formula, system, method, remark, result
cubic boron arsenide, "Ni on the B site, net spin 2 μB at charge -1 and 1 μB at charge -2", DFT (r2SCAN), this method missed its lab check, transition level above valence band (-1/-2) 1.37 eV; transition level below conduction band (-1/-2) 0.00 eV
α-aluminium oxide, "Ni in an interstitial position, net spin 1 μB at charge +3 and 2 μB at charge +2", hybrid DFT (HSE06), such values missed their lab check, emission width at 0 K (electron capture at charge +3) 0.83 eV